## (110) NiAl with 1.1 F nm⁻² on its terrace, etch step *AlF2 + *F → AlF3(g) (the Al is an adatom, and takes F from the terrace), 0.92 nm^2 surface supercell
r²SCAN+rVV10 results
remark: not checked against measurements; another form of the site takes a further ligand with no barrier
reaction energy (to the separated products): 1.33 eV
reaction energy (to the adsorbed products, before desorption): -0.16 eV
reaction energy (to the adsorbed product in its lowest form found): -0.85 eV

## single gold adatom at a close-packed step of Cu(100)
transition-state theory on RPBE with r²SCAN+rVV10's prefactor results
remark: the same calculation in r2SCAN+rVV10 missed its lab check on barriers
rate per path of hopping along the step's foot (25 °C): 1.4e+08 s⁻¹
rate per path of hopping along the step's foot (100 °C): 9.8e+08 s⁻¹
rate per path of hopping along the step's foot (250 °C): 8.9e+09 s⁻¹
rate per path of hopping along the step's foot (400 °C): 3e+10 s⁻¹